Calculated properties

Q: What does r2SCAN give for a (21-30)-oriented AgCu<sub>3</sub>O<sub>4</sub> surface (space group P-6m2) (remark: may be polar)?
A: The surface energy is 0.93 J/m².